| crystal | space group | system | functional | Ga-As bond length (most elongated bond of this type) under a shear strain of 38.5% [Å] | Ga-As bond length (most elongated bond of this type) under a shear strain of 42% [Å] | Ga-As bond length (most elongated bond of this type) under a shear strain of 45.5% [Å] | Ga-As bond length (most elongated bond of this type) under a shear strain of 49% [Å] |
|---|---|---|---|---|---|---|---|
| gallium arsenide | F-43m, #216 | ordered alloy formed by replacing 1 out of every 4 Ga atoms with Al, neutral Ga3AlAs4 supercell, space group P-43m, (111)[11-2] shear, all other stress components relaxed | r2SCAN meta-GGA | 2.552 | 2.562 | 2.573 | 2.583 |